Computed values

Pt2Fe2V(110) (space group C2/m) (9.5 Å film) was studied in GGA-PBEsol (remark: doubtful), where its magnetization M equals 0.8 Bohr magnetons per atom.
Within r²SCAN, Mn3C2 (space group R-3c) is found to have a magnetization M of 1.4 Bohr magnetons per atom.
Within r²SCAN, ordered Mn3Si1.5Ge0.5 (space group R3m) is found to have a magnetization M of 1.6 Bohr magnetons per atom.
Cu2RhFe(100) (space group I-4m2) (5.5 Å film) was studied in GGA-PBEsol, where its magnetization M equals 1.0 Bohr magnetons per atom.
The (0001) surface of VCo2Ni (space group R-3m) (6.0 Å film) was studied in r²SCAN (remark: doubtful), where its magnetization M equals 0.3 Bohr magnetons per atom.
Ni2CeGe2 (space group I4/mmm) was studied in GGA-PBEsol, where its magnetization M equals 0.0 Bohr magnetons per atom.
Within GGA-PBEsol, a (001) film of CoNi2 (about 12 Å thick ({111} on the underlying cubic axes)) is found to have a magnetization M of 1.0 Bohr magnetons per atom.
Within HSE, Ni2Pt (space group C2/m) is found to have a magnetization M of 0.8 Bohr magnetons per atom.